1. Cu<sub>2</sub>MgGeSe<sub>4</sub> (Pc, monoclinic): r2SCAN+rVV10 magnetic moment 0.00 μB/atom